{"compound": "CH2C(CH)CH2(ads) → CH2C(C)CH2(ads) + H(ads) on the Ru(10-11) surface", "method": "harmonic transition-state theory on RPBE//rev-vdW-DF2", "decadic logarithm of the forward rate coefficient in s⁻¹ at 200 °C": 11.6, "decadic logarithm of the forward rate coefficient in s⁻¹ at 300 °C": 11.9, "decadic logarithm of the forward rate coefficient in s⁻¹ at 400 °C": 12.1, "300 °C reverse rate constant per site at unit coverages, log10(k/s⁻¹)": 5.9}
{"compound": "manganese-doped HfO2 in the polar Pca2_1 phase, Mn on 6.25% of cation sites with compensating V_O on 3.12% of O sites", "system": "zero stress, single Hf30Mn2O62 SQS, homogeneous polarization switching via Pbcm, O ions crossing the cation planes", "method": "HSE06 on r2SCAN+rVV10 geometries", "calculated electronic band gap (at the transition state) [eV]": 3.8}
{"compound": "beta-Si3N4", "space_group": "P63/m", "system": "C on N's site, on the N site with 3 Si neighbours at a mean 1.73 Å, net spin 1 μB at charge 0 and 0 μB at charge -1, in a metastable form at charge -1", "method": "HISS", "remark": "such values missed their lab check", "emission FWHM at 0 K for electron capture in charge state 0 [eV]": 0.68, "full width at half maximum of the emission band at 0 K for hole capture at charge -1 [eV]": 0.67}
{"compound": "anation of [Y(H2O)8]³⁺ by H3SiO4⁻ in aqueous medium to yield [Y(H3SiO4)(H2O)7]²⁺ and H2O", "system": "ligand, in any protonation state: silicate", "method": "LC-ωPBE-D3(BJ)/SMD//B3LYP-D4 with no outer waters", "remark": "the same calculation in ωB97M-V/SMD missed its lab check; the method's mean absolute error on like measurements is 8.8 log units", "lg K for complex formation at 25 °C": 12.1}
{"compound": "the reactant complex of the gas-phase ligand exchange MoO2F2 + AlH(CH3)2 → MoH(O)2F + Al(CH3)2F", "system": "singlet", "method": "ωB97X-D3(BJ)", "Mo-F bond length (bond that breaks during the reaction) [Å]": 1.86, "MBO of the Mo–F bond that breaks in the reaction": 0.84, "Al-H bond length (bond that breaks during the reaction) [Å]": 1.84, "MBO of the Al–H bond that breaks in the reaction": 0.28, "d(Mo–H) for the bond formed by the reaction [Å]": 1.81, "Mo-H MBO (bond formed on reaction)": 0.66}
{"compound": "the aqueous cleavage of the Ga-As bond of Ga(OH)2(H2O)-AsH2 (a cluster model of GaAs) by water", "system": "3 further explicit waters, in pure water, hydrolysis", "method": "ωB97M-V/SMD//B3LYP-D4", "remark": "this method missed its lab check; no saddle was found, so a constrained structure stands in for it; includes the metal's uptake of water; the metal may hold too few waters", "Gibbs free energy change ΔG on going from the separated reactants to the second TS (Ga–As scission) at 25 °C [kJ mol⁻¹]": 90.0}
{"compound": "H2 on O-precovered Mo(110) (10.7 O/nm²)", "system": "lateral cell area: 1.12 nm²", "method": "optB88-vdW//rev-vdW-DF2", "remark": "the same calculation in rev-vdW-DF2 missed its lab check on clean surfaces; it may split as it lands; the layer has a lower arrangement that the search missed", "change in adsorbate binding energy from the clean surface (positive = weakened, negative = strengthened) [eV]": 0.16}
{"compound": "cubic ruthenium aluminide", "space_group": "Pm-3m, cubic", "system": "suspended (110)-oriented film, 1.05 nm in thickness,, 5 atomic planes, ordered array of 7.9 O adatoms per nm² on the upper surface", "method": "r²SCAN", "remark": "magnetic here, unlike the bulk, perhaps spuriously", "optimized spacing between layers 1 and 2, counted from the top surface [Å]": 2.179, "optimized spacing between layers 2 and 3, counted from the top surface [Å]": 2.115, "optimized spacing between layers 3 and 4, counted from the top surface [Å]": 2.110}
{"compound": "a free-standing (111) film of 5 cation layers cut from rhombohedral (R3) HfO2", "system": "indexed on a 5.1 × 5.1 × 5.1 Å cell, with 1 × (F⁻ added on the positive face and O replaced by F on the negative face) per 44 Å² cell", "method": "r2SCAN+rVV10", "remark": "not checked against measurements; it may have no barrier to the lower form; only metastable", "⟨M–O⟩ bond length of 4-coordinated O at the negative polar (P⁻) termination [Å]": 2.16, "average partial charge (Bader) of O with cation coordination number 4 at the negative polar surface [e]": -1.33}
{"compound": "indium phosphide", "system": "P vacancy, charge 0, spin 1/2, about D2d symmetry, nucleus: In with 4 P at 2.56 to 2.57 Å, 4.33 Å from the atom with the most spin, mean of 8 alike", "method": "PBEsol on HSE06 geometries", "remark": "this charge is never the stable one; a mean over unlike nuclei or directions; the isotropic part lacks core polarization", "A_iso(¹¹⁵In) [MHz]": 70.6, "anisotropic ¹¹⁵In hyperfine interaction constant b (A∥ = a + 2b) [MHz]": 3.79}
{"compound": "gallium zinc oxide (amorphous, 1 Ga per 1 Zn)", "system": "Ga atom (neighbours O at 1.80, 1.83 and 1.87 Å; nearest metal Zn at 2.65 Å; 1.49 Å from the defect) with the most spin in its sphere at an O vacancy (charge +1; the missing O was bonded to 1 Ga and 2 Zn; nearest metals Ga at 1.5 Å, Zn at 2.1 Å, Zn at 2.2 Å, Ga at 2.9 Å and Ga at 3.2 Å)", "method": "r²SCAN", "remark": "not checked against measurements; a learned potential made the glass; this method's Ga and In couplings were 30 to 70% too small in two measured radicals; the isotropic part lacks core polarization; this form is never the stable one in HSE06", "isotropic ⁶⁹Ga hyperfine interaction A_iso [MHz]": 1083, "principal value of A(⁶⁹Ga) with the smallest magnitude [MHz]": 1022, "intermediate-magnitude principal value of the ⁶⁹Ga hyperfine tensor [MHz]": 1030, "largest-magnitude principal component of the gallium-69 hyperfine interaction [MHz]": 1197}
{"compound": "wurtzite AlN with 2.08% Hf on the cation sublattice and 2.08% C on the anion sublattice", "system": "zero external stress, random alloy modelled by one Al47HfCN47 SQS", "method": "LDA", "static dielectric constant perpendicular to c at fixed strain": 8.28, "static relative permittivity εr along c at constant strain": 10.65}
{"compound": "Si vacancy near the interface of SiO2 on 4H-SiC(11-20)", "system": "interface 2, 3.8 Å deep in SiC (4H polytype), site with C coordination number 4", "method": "HSE06", "remark": "one site in one model; a metastable level; the defect moves or rebonds away from this site; this method missed its lab check", "(+1/-1) charge transition level above the VBM of 4H-SiC [eV]": 2.06}
{"compound": "epitaxial Ru strained to the in-plane lattice of Mo(110)", "method": "RPBE", "remark": "the same calculation in r2SCAN+rVV10 missed its lab check on wetting", "per-atom energy of deposited monolayer 1 relative to the unstrained bulk metal (negative if the film wets the substrate) [eV]": -0.07, "incremental formation energy per atom of layer 2 vs. unstrained bulk metal [eV]": 0.51, "incremental formation energy per atom of layer 3 vs. unstrained bulk metal [eV]": 0.29, "excess surface energy of the monolayer-covered substrate over the bare substrate, bulk-metal reference [J m⁻²]": -0.16, "Eb per atom at 1 ML vs. free atoms (positive = bound) [eV]": 6.05, "subsurface burial energy of the first monolayer, per atom (negative if burial is favored) [eV]": 0.50}
{"compound": "bare Ir(111)", "system": "Co atom (bonded to 5 C, and to 3 Ir of the surface) of intact adsorbed CoCp2, coverage 0.98 per nm²", "method": "r2SCAN on r2SCAN+rVV10 geometries", "remark": "partly dissociated, with a bond stretched by over 18%", "Q_Bader of Co (ground state) [e]": 0.55, "atoms-in-molecules (AIM) charge on Co with the core vacancy present and its charge counted [e]": 0.38, "core-hole-induced increase in the adsorbate's Bader electron count (overestimates CT)": 1.03}
{"compound": "α-cristobalite SiO2(101) with 4.9 single silanols per nm²", "system": "reaction O-SiMe2(NMe2)* + H → O-SiMe2(NMeCH2)* + H2 (hydrogen abstraction by a radical; following O-H* + SiMe2(NMe2)2 → O-SiMe2(NMe2)* + HNMe2; the grafted Si is bonded to one O of the surface), 1.63 nm² cell", "method": "rev-vdW-DF2//r2SCAN+rVV10", "remark": "not checked against measurements", "precursor-state adsorption energy before reaction (negative = bound) [eV]": -0.07, "overall reaction energy, from separated reactants to separated products [eV]": -0.51, "energy of the adsorbed products relative to the separated reactants, before desorption [eV]": -0.55, "energy cost of desorbing the gaseous product from the surface [eV]": 0.04}